{"formula": "F-substituted rutile SnO2(110) (initially bare, 3.1 O/nm² replaced, 2 F per O)", "case": "lateral cell area of 1.29 nm²", "xc": "r²SCAN+rVV10", "remark": "sensitive to the slab's thickness", "valence band maximum of the slab's upper half relative to vacuum [eV]": -9.02, "LUMO energy of the top half of the slab with respect to the vacuum level [eV]": -6.82}
{"formula": "a single Ta adatom at a close-packed step of Ir(100)", "xc": "transition-state theory on RPBE with r²SCAN+rVV10's prefactor", "remark": "the same calculation in r2SCAN+rVV10 missed its lab check on barriers", "hopping rate per path for step descent at 25 °C [s⁻¹]": 1.1e-22, "hopping rate per path for step descent at 100 °C [s⁻¹]": 8.7e-16, "hopping rate per path for step descent at 250 °C [s⁻¹]": 6.6e-08, "hopping rate per path for step descent at 400 °C [s⁻¹]": 0.0015}
{"formula": "HfSiO4", "sg": "I41/amd", "case": "La on Hf's site next to P on Si's site, charge +1, spin 1/2, about C2v symmetry, nucleus: O with 1 Si at 1.61 Å and 2 Hf at 2.09 to 2.34 Å, 4.18 Å from the atom with the most spin, mean of 2 alike", "xc": "r²SCAN on HSE06 geometries", "remark": "not a gapped ground state in this method; in a test radical the isotropic part was over 25% off the all-electron value", "¹⁷O isotropic hyperfine coupling constant [MHz]": -8.30, "¹⁷O anisotropic HFCC A_aniso (A∥ = A_iso + 2A_aniso) [MHz]": -9.52}
{"formula": "bixbyite In2O3 exposing an adsorbate-free (111) plane", "case": "C atom (bonded to 3 H and N; 1.5 Å above the adsorbate-free surface's top heavy atom; one of 2 alike) of intact adsorbed Hf(NEtMe)4, at a coverage of 0.56/nm²", "xc": "r²SCAN ΔSCF on r²SCAN+rVV10 geometries", "remark": "its lab check passed, but had no case like this", "C 1s core ionization energy (relative to the vacuum level of the surface with no adsorbate, calibrated using one experimental peak) [eV]": 290.97}
{"formula": "Ru(0001) with no preadsorbed species", "case": "band of the torsion of CH3 bonded to three Ru (mixed with the rock of CH3 bonded to three Ru; one mode per cell) at the reacting site after the step SiMe3* → SiMe2* + Me* (earlier: SiMe3(NMe2) dissociates at its bond to NMe2), lateral cell size 1.0 nm²", "xc": "rev-vdW-DF2", "remark": "such values missed their lab check in r2SCAN+rVV10; the product may have lower forms", "band position (harmonic approximation) [cm^-1]": 467}
{"formula": "h-boron nitride", "sg": "P6_3/mmc, hexagonal", "case": "O–O complex (O_N–O_N), at the measured lattice, charge -1, spin 1/2, about C1 symmetry, nucleus: O with 2 B at 1.40 to 1.41 Å, part of the defect, 1.41 Å from the atom with the most spin", "xc": "r²SCAN on HSE06 geometries", "remark": "in a test radical the isotropic part was over 25% off the all-electron value", "¹⁷O isotropic hyperfine coupling constant [MHz]": -19.7, "¹⁷O anisotropic HFCC A_aniso (A∥ = A_iso + 2A_aniso) [MHz]": -14.2}
{"formula": "Ge dangling-bond defect of the Ge_2O≡Ge type near the interface of Al2O3 on Ge(001)", "case": "0.3 Å into the Ge from interface 2, the lower (001) face of Ge against Al2O3, total charge 0, reaction: Ge-H + H2O → Ge-OH + H2", "xc": "HISS", "remark": "one path at one site in one model; not checked against measurements", "initial-state energy EIS referenced to the isolated neutral passivated dangling bond and H2O(g) [eV]": 0.39, "transition-state energy relative to the isolated neutral passivated site and gas-phase H2O [eV]": 2.33, "relative energy of the final state (zero = neutral passivated site alone + H2O gas) [eV]": 1.38}
{"formula": "H-free amorphous silicon oxycarbide with 9 at.% C (Si42C10O64 model)", "case": "reaction Si-C + CH3OH → Si-OCH3 + H-C of one molecule with one Si-C bond, at one 1.92 Å bond picked as typical, with the attacked Si bonded to 2 O and 2 C, and the leaving C to 4 Si at angles of 100°, 110° and 113° to the bond, before the molecule comes", "xc": "r²SCAN+rVV10", "remark": "the glass is a bond-switching model", "Bader charge on the attacked Si atom [e]": 3.01, "leaving C Bader charge [e]": -2.66}
{"formula": "bilayer PtS2 in antiparallel alignment as it slides from the AbC AcB to the AbC BaC configuration", "case": "under -4% biaxial strain, stacking listed bottom to top, anions in uppercase", "xc": "optB86b-vdW", "remark": "not checked against measurements", "critical shear stress for interlayer sliding [MPa]": 477}
{"formula": "α-Al2O3 (0001) (hydroxylated, bridging OH: 15.3 nm⁻²)", "case": "C atom (in a molecule with no bond to the surface; bonded to 3 H and O) of intact adsorbed Hf(MeCp)2Me(OMe), at a coverage of 0.73/nm²", "xc": "r²SCAN on r²SCAN+rVV10 geometries", "net Bader charge of the carbon atom in the ground state [e]": 0.56, "Bader atomic charge q(C) in the core-hole final state, hole charge counted [e]": -0.56, "Bader electrons gained by the adsorbate upon core-hole creation (overestimates the charge transfer)": 0.06}
{"formula": "amorphous Ga2O3 (a-Ga2O3)", "case": "O atom (neighbours Ga at 1.86 Å (which has 4 O), Ga at 1.87 Å (4 O), Ga at 1.92 Å (4 O); 2.36 Å from the defect) at an O vacancy (charge 0; the missing O was bonded to 3 Ga; nearest metals Ga at 1.6 Å, Ga at 1.8 Å, Ga at 2.1 Å, Ga at 3.1 Å and Ga at 3.3 Å)", "xc": "DFT (r2SCAN)", "remark": "not checked against measurements; a learned potential made the glass; with the core hole its sign may differ", "O 1s XPS binding energy shift (initial-state approximation) referenced to the mean of all O sites in the defect-free film [eV]": 0.28, "initial-state chemical shift of the O 1s XPS binding energy from the same atom's defect-free value [eV]": 0.55}
{"formula": "monatomic iodine adsorbed on the Si-terminated (112) facet of tetragonal-phase MoSi2 after adsorption of 14.5 fluorine atoms per square nanometer", "case": "simulation cell of 1.24 nm² in the surface plane", "xc": "rev-vdW-DF2", "remark": "the surface itself rearranges; the layer rearranges into a higher form than its reference, and a lower one may exist; the layer has a lower arrangement that the search missed; may include a further rebuilding of the surface", "nearest surface Si distance from adsorbate I [Å]": 2.47}
{"formula": "AlH3(N(CH3)3) adsorbed on Al-terminated θ-CuAl2(001) precovered with 1.1 hfac per nm²", "case": "1.83 nm² cell, hfac: hexafluoroacetylacetonate", "xc": "optB88-vdW//rev-vdW-DF2", "remark": "the same calculation in rev-vdW-DF2 missed its lab check on clean surfaces", "energy of adsorption (negative = exothermic) [eV]": -1.98}
{"formula": "interstitial O in amorphous In-Zn oxide (In:Zn = 5:1)", "case": "at a site where it rests at charge 0 as a peroxide ion, with O bonded to Zn at 1.95 Å, In at 2.36 Å, and O bonded to Zn at 2.12 Å, In at 2.15 Å", "xc": "HSE06 (relaxed in HSE06)", "remark": "a learned potential made the glass; not checked against measurements, and a related check on crystals missed; one site in one model; includes a lasting rearrangement of the glass", "Ec − ε(−1/0) [eV]": -0.08, "Ec − ε(−2/−1) [eV]": 0.98, "ε(−2/−1) − Ev [eV]": 1.00}
{"formula": "silver (Ag)", "sg": "Fm-3m, cubic", "case": "free-standing 0.71 nm thick (111) film, 3-atomic-layer slab, ordered Cl adsorption on the top side at a coverage of 6.9 × 10¹⁴ atoms/cm²", "xc": "DFT (r2SCAN)", "remark": "not checked against measurements; the adsorbed atoms are so close that they probably repel and overlap", "adsorption energy per Cl atom relative to ½ Cl2 (negative = bound, no ZPE) [eV]": -1.24}
{"formula": "monoclinic zirconia", "case": "Si–Ge complex (Si_Zr–Ge_Zr), charge -2, C1 symmetry, local vibrational mode: the 3rd highest of 3, mainly a stretch of O-Si", "xc": "DFT (r2SCAN)", "remark": "its lab check passed, but had no case like this; the structure may be metastable in r2SCAN", "harmonic wavenumber ν̃ [cm^-1]": 866, "harmonic frequency with the defect's ²⁸Si replaced by ³⁰Si [cm^-1]": 860, "harmonic vibrational frequency with ¹⁸O substituted for ¹⁶O at an O site 1.65 Å from the defect Si atom [cm^-1]": 836}
{"formula": "m-hafnium oxide", "case": "Si–Nb complex (Si_Hf–Nb_Hf), -1 charge state, S = 1, near-C1 symmetry", "xc": "hybrid DFT (HSE06)", "summed spin population Σρ(Hf) [electrons]": 0.10, "summed spin population Σρ(Nb) [electrons]": 1.47, "summed spin population Σρ(O) [electrons]": 0.41, "summed spin population Σρ(Si) [electrons]": 0.02}
{"formula": "rhodium silicide (RhSi)", "sg": "P2_13, cubic", "case": "B20 structure, loaded in tension along [111] under uniaxial stress", "xc": "RPBE", "true tensile stress σ at ε = 1% [GPa]": 2.30, "true tensile stress σ at ε = 2.5% [GPa]": 5.47, "true tensile stress σ at ε = 5% [GPa]": 9.94, "true tensile stress σ at ε = 7.5% [GPa]": 13.3, "true tensile stress σ at ε = 10% [GPa]": 15.4, "true tensile stress σ at ε = 12.5% [GPa]": 15.8}
{"formula": "Ir atom inserted into amorphous Ta3N5", "case": "charge: +1, configurational average over supercells", "xc": "r²SCAN+rVV10 on r²SCAN geometries", "remark": "not checked against measurements; a learned potential made the glass; a lower path may be missing; an electronic state is unsure", "diffusion barrier for 10 Å of travel starting at the global-minimum site [eV]": 2.57}
{"formula": "vanadium disilicide (VSi2)", "sg": "P6_222, hexagonal", "case": "free-standing 1.17 nm diameter [2-1-10] nanowire, V13Si26 per period, 39 atoms in total", "xc": "DFT (r2SCAN)", "remark": "this method missed its lab check on elements' work functions; partly reconstructed from the ideal cut; magnetic here, unlike the bulk, perhaps spuriously", "Φ [eV]": 4.40}
{"formula": "TaB2", "sg": "P6/mmm", "case": "interstitial C, another low site, C next to 2 B, 1.03 Å from the nearest ideal B site", "xc": "DFT (r2SCAN)", "remark": "the real crystal is probably full of vacancies, unlike this ideal one", "d_min(C-B) [Å]": 1.50}
{"formula": "non-crystalline As2Se3", "case": "reaction Se-Se + HCl → Se-Cl + H-Se of one molecule with one Se-Se bond, at one 2.35 Å bond picked for a low transition state and for a low product, with the attacked Se bonded to 1 Se and 1 As, and the leaving Se to 1 Se and 1 As at an angle of 92° to the bond", "xc": "r²SCAN+rVV10", "remark": "barely checked against measurements; a learned potential made the glass; probably about 0.2 eV too low, to judge by coupled cluster on molecules; the highest of 2 saddles", "transition-state energy relative to the gas-phase molecule and pristine glass [eV]": 0.68, "Ea (from the molecule's lowest state next to the bond) [eV]": 0.56}
{"formula": "ordered Hf0.5Zr0.5O2", "sg": "Pc, monoclinic", "case": "Y–La complex (Y_Zr–La_Zr), polar orthorhombic phase, Hf and Zr in alternate (001) planes, charge -1, spin 1/2, about C1 symmetry, nucleus: Y with 8 O at 2.14 to 2.92 Å, part of the defect, 2.23 Å from the atom with the most spin", "xc": "r²SCAN on HSE06 geometries", "remark": "this charge is never the stable one", "local spin population from Voronoi analysis [electrons]": -0.006}
{"formula": "Mo(acac)3 adsorbed on Mo(110) precovered with 1.1 acac per nm²", "case": "1.75 nm² cell, acac: acetylacetonate", "xc": "optB88-vdW//rev-vdW-DF2", "remark": "the same calculation in rev-vdW-DF2 missed its lab check on clean surfaces; the layer rearranges into a higher form than its reference, and a lower one may exist; the search may have missed a lower arrangement of the layer", "energy of adsorption (negative = exothermic) [eV]": -5.88, "shift in adsorption energy vs. the clean surface (positive if weaker) [eV]": 0.62}
{"formula": "the reaction Ni(CH2CHCH2)(Cp)* → Ni(cyclo[CCHCHCHCH])(CH2CHCH2)* + H* on Al/Ni-terminated NiAl(110) precovered with 22.4 Ni per nm²", "case": "0.94 nm² cell", "xc": "RPBE//rev-vdW-DF2", "remark": "the surface itself rearranges; may include the slab's own magnetism; the program warned about an electronic state; an adsorbate's ring lies on the surface, and has nearly left its metal; an adsorbed state may be short-lived; the barrier may be too high, as the path starts above the reactants' lowest state; only an estimate, as no saddle converged", "barrier height from the adsorbed reactant to the transition state [eV]": 1.43}
{"formula": "ScAl", "sg": "Pm-3m, cubic", "case": "neutral vacant Al site, chemical-potential range limited by precipitation of the pure elements or by vacancies forming spontaneously, without other compounds as competing phases", "xc": "RPBE on r²SCAN geometries", "remark": "not checked against measurements", "energy of formation at Sc-rich chemical potentials [eV]": 0.38, "energy of formation at Al-rich chemical potentials [eV]": 1.24}
{"formula": "zinc blende gallium arsenide", "sg": "F-43m, cubic", "case": "Si–O complex (Si_Ga–O_As), charge +1, spin 1/2, about C1 symmetry, nucleus: O with 1 Si at 1.62 Å and 1 Ga at 1.98 Å, part of the defect, 3.08 Å from the atom with the most spin", "xc": "r²SCAN on HSE06 geometries", "remark": "this charge is never the stable one", "CQ(¹⁷O) [MHz]": -5.60, "local spin population from Voronoi analysis [electrons]": 0.072}
{"formula": "the reaction Hf(cyclo[CCHCHCHCH])CpCl2* → HfCpCl2* + cyclo[CCHCHCHCH]* on Si-terminated HfSi(210) (axes b < c < a)", "xc": "r²SCAN+rVV10//rev-vdW-DF2", "remark": "this method puts whole depositions too far uphill; an adsorbate's ring lies on the surface, and has nearly left its metal", "ΔE of reaction with adsorbates at infinite separation [eV]": -0.82}
{"formula": "3C-silicon carbide", "sg": "F-43m, cubic", "case": "H–vacancy complex (H_i–Va_C), 3C polytype, charge +1, Cs but nearly C2v symmetry, local vibrational mode: the 2nd highest of 2, a bend or wag of H across its bonds to Si and Si", "xc": "HSE06 at r²SCAN's lattice", "remark": "may lie within the host's longitudinal optical band", "harmonic frequency calculated in the 90-atom host supercell with one k-point [cm^-1]": 1008}
{"formula": "cubic zinc telluride", "case": "P substitutional on Zn, +1 charge state, 1 × 10²⁰ defects per cm³, excluding phonon scattering by free carriers", "xc": "HSE06 (partly with r²SCAN force constants) + T-matrix and Boltzmann transport", "remark": "the same calculation in r2SCAN missed its lab check on dopants that give free carriers; the defect's scattering is probably a little low; from a small supercell, whose images affect the defect strongly", "lattice thermal conductivity at 300 K with defect scattering from force-constant changes only [W/m-K]": 6.23}
{"formula": "clean (10-10)-oriented AlN surface", "case": "N atom (in C6H14N; bonded to 2 C, and to Al of the surface) of the adsorbed product of the step SiH3(NiPr2) → SiH3* + NiPr2*, at a coverage of 1.08/nm²", "xc": "r²SCAN on r²SCAN+rVV10 geometries", "remark": "the product may have lower forms", "net Bader charge of the nitrogen atom in the ground state [e]": -1.38, "Bader atomic charge q(N) in the core-hole final state, hole charge counted [e]": -1.26, "Bader electrons gained by the adsorbate upon core-hole creation (overestimates the charge transfer)": 0.19}
{"formula": "antiparallel CdI2 homobilayer with the stacking sequence AbC CbA", "case": "site order: bottom to top, uppercase = anion", "xc": "optB86b-vdW", "remark": "not checked against measurements; sensitive to the choice of valence shells", "relative energy ΔE (reference: AbC AcB stacking) [meV per unit cell]": 81.47, "interlayer distance between facing atomic planes [Å]": 4.137}